Computed values

With PBEsol, we obtain for the band of the Si-O stretch of OH bonded to Si (mixed with the motion of the slab's own bonds; bend of OH bonded to Si; 5 modes per cell) at the reacting site before the step Ta-O-H* + HfCl4 → Ta-O-HfCl3* + HCl (earlier: TaCl5 binds at O-H and loses Cl as HCl, then H2O replaces the grafted group's Cl with OH, releasing HCl (four times)) on α-cristobalite SiO2(101) surface with 4.9 single silanol groups per nm² (1.6 nm² cell) (remark: not checked against measurements; rough, from few k-points) a total in-plane IR intensity per cell (both components added) of 280 km/mol. With rev-vdW-DF2, we obtain for the band of the antisymmetric deformation of CH3 bonded to Si (2 modes per cell) at the reacting site before the step SiH2CH3* → SiH* + CH4(g) (at two bonded surface atoms (Si-SiH2CH3 and Si-H)) on otherwise hydrogen-covered silicon (110) face (1.3 nm² cell) (remark: not checked against measurements) an infrared intensity I⊥ (per cell, field perpendicular to the surface plane) of 0.8 km/mol. Calculations on the band of the bend of OH bonded to Ga and In (the highest in wavenumber of 4 such; one mode per cell) at the reacting site before the step O-H* + MoO2Cl2 → O-MoO2Cl* + HCl on amorphous InGaZnO4 with 6.9 OH per nm² (1.2 nm² cell) with PBEsol (remark: not checked against measurements; one small patch, and a learned potential made the glass; rough, from few k-points) yield a total in-plane IR intensity per cell (both components added) of 130 km/mol. With PBEsol, we obtain for the band of the umbrella of CH3 bonded to C (one mode per cell) at the reacting site after the step N-H* + Ru(EtCp)(dmpd) → N-Ru(EtCp)* + Hdmpd (dmpd = 2,4-dimethylpentadienyl) on β-Si3N4(0001) surface terminated with 6.0 NH2 and 6.0 NH per nm² (1.5 nm² cell) (remark: not checked against measurements; the product may have lower forms; rough, from few k-points) a total in-plane IR intensity per cell (both components added) of 16 km/mol.